Calculated properties

| Crystal | Space group | System | Functional | Remark | Result |
|---|---|---|---|---|---|
| Ruddlesden-Popper Sr3Ti2O7 with 2 Ti replaced by Zr per 2 formula units | - | lowest arrangement found, stress-free, space group P21, the ideal Ruddlesden-Popper cell's axes a ≤ b, single domain at 0 K and fixed strain | DFT-PBEsol | the same calculation in r2SCAN+rVV10 missed its lab check; functionals disagree on whether it's polar | secant permittivity along b between ±1 MV/cm 75.3; change in b-axis polarization from 0 to 1 MV/cm, for the stiffer sign of the field 5.92 μC/cm2; Wst (1 MV/cm, E ∥ b, stiffer sense) 2.87 J/cm³; field-induced polarization at 1 MV/cm along b in the softer sense 7.24 μC/cm2; charged energy density for a b-axis field of 1 MV/cm with the dielectrically softer polarity 2.95 J/cm³ |
| ligand exchange [Ge(OH)6]²⁻ + C6H8O7 → [Ge(C6H4O7)(OH)2(H2O)]²⁻ + 3 H2O in water | - | ligand, in any protonation state: citrate | r2SCAN-D4/SMD//B3LYP-D4 with no outer waters | not checked against measurements, and ωB97M-V/SMD's mean absolute error on binding constants is 8.1 log units | log Keq at 25 °C 26.6 |
| Ca(OH)2⁻(g) → Ca(OH)(g) + OH⁻(g) | - | - | ωB97M-V//ωB97X-D3(BJ) | not checked against measurements | dissociation energy (T = 0 K) 3.18 eV |
| gas-phase dissociation SiPhCl2⁺ → SiCl2⁺ + Ph | - | - | ωB97M-V//ωB97X-D3(BJ) | not checked against measurements | dissociation energy (T = 0 K) 5.27 eV |
| Cl-capped silicon (100)-(2×1) surface, one Cl on each atom of the dimers | - | Ge2H6 adsorbed, 1.18 nm² cell, gas at 10 Pa | transition-state theory on optB88-vdW//r2SCAN+rVV10 | not checked against measurements | log10 of the equilibrium fractional coverage of the molecular (non-dissociated) precursor state at 250 °C, ignoring its reactions -8.9 |
| gas-phase dissociative ionization e⁻ + TiCl3(NEtMe) → TiCl2(NEtMe) + Cl⁺ + 2 e⁻ | - | - | r2SCAN-D4//ωB97X-D3(BJ) | not checked against measurements | Eth (thermochemical, 0 K) 17.44 eV |
| vitreous AlN | - | one Ar atom, at one cell's bottleneck, centred 1.41 Å from the nearest atom of the undisturbed glass, closest contact Ar to Al 2.11 Å | r2SCAN+rVV10 | not checked against measurements; a learned potential made the glass; bonds of the glass change; one of the path's saddles is unconfirmed, so the barrier may be too low; a lower path may be missing | percolation barrier for permeation through the glass, measured from the free gas 6.60 eV; diffusion energy barrier ΔE_diff (top of the easiest pathway through the glass, with the lowest-energy site as zero) 4.97 eV; zero-point energy correction to the permeation barrier 0.04 eV |
| Pt2In3 | P-3m1, No. 164 | r2SCAN structure | r2SCAN + Boltzmann transport with a constant relaxation time | this method missed its lab check on Hall coefficients for a constant mean free path | ordinary Hall coefficient R0 at 295 K in a weak field parallel to a (negative for electron-like carriers) 4.99 ×10⁻¹⁰ m³/C; 295 K low-field ordinary Hall coefficient (B along c, electrons negative, holes positive) 5.34 ×10⁻¹⁰ m³/C; ordinary Hall effect (OHE) coefficient averaged over orientations at 295 K (weak field, negative for electrons) 5.10 ×10⁻¹⁰ m³/C |
| Al | Fm-3m | free-standing 1.84 nm thick (111) film, 8 atomic layers | DFT-r2SCAN | not checked against measurements | energy per atom relative to the bulk crystal at 0 K 0.100 eV/atom; effective surface energy γ_eff at 0 K (excess energy per nominal area) 0.93 J/m2 |
| gas-phase negative ion formation via e⁻ + GeHF2Cl → GeHFCl⁻ + F | - | - | ωB97M-V//ωB97X-D3(BJ) | not checked against measurements | Eth (thermochemical, 0 K) 2.46 eV |
| bare Mo(110) | - | one impact of a neutral 15 eV Ar atom, incident along the normal, aimed at a point 0.1 Å from the highest Mo atom, on a line that passes 0.10 Å from Mo at the top and 1.47 Å from Mo 2.1 Å below the top, slab at 0 K | r2SCAN molecular dynamics | one trajectory, not a mean | largest depth attained by Ar along the inward normal from the uppermost host atom (negative above it) -1.54 Å; r_min(projectile–Mo) over the trajectory 1.65 Å; maximum Mo recoil energy in the slab 8.71 eV |
| zinc blende Si0.5Ge0.5 | - | Pd at the Si position (Pd_Si), an ordered alloy, net spin 1 μB at charge +1 and 0 μB at charge 0 | DD-r2SCAN | the same atoms are lower as another defect; the spin is unsure; such values missed their lab check | emission linewidth at 0 K for electron capture by the +1 charge state 0.09 eV; full width at half maximum of the emission band at 0 K for hole capture at charge 0 0.09 eV |
| the first intermediate in the aqueous cleavage of the Sb-O bond of Sb(OH)2-OSb(OH)2 (a cluster model of the native oxide of a III-V compound of Sb) by HF | - | 3 further explicit waters, etchant at 1 mol/L, associative path; at this point: adduct | B3LYP-D4/C-PCM | - | length of the Sb–O bond to the leaving group 2.122 Å; new-bond length d(Sb–F) 2.219 Å; angle between the newly formed bond and the leaving-group bond 162 ° |
| Ta at the coincidence interface of Mo(110) with N-terminated TiN(111) | - | one solute atom per 0.98 nm², matched at 14:13 surface cells, rotated by 0.8°, TiN strained by 0.2% and -2.7% | DFT-r2SCAN | not checked against measurements; an idealized interface, with no sites tried inside the TiN; the fracture surfaces are metastable | free-surface segregation energy of a solute from a substitutional site in bulk Mo to the TiN fracture surface (negative if bound) -1.94 eV |
| corundum (Al2O3) | - | Mo at the Al position (Mo_Al) | DFT-r2SCAN | - | Bader charge on Mo for defect charge state q = -3 0.12 e |
| Cu | Fm-3m, No. 225 | migration of a substitutional Hf impurity atom into a neighboring V_Cu, 2.53 Å jump with fractional vector 0, 0.5, 0.5 | r2SCAN + a wind-force scattering model | this method missed its lab check; may depend on the cell's size | wind effective valence times resistivity, K, with the current parallel to the atomic jump (negative sign for a wind force along the electron flow) -199 uOhm cm |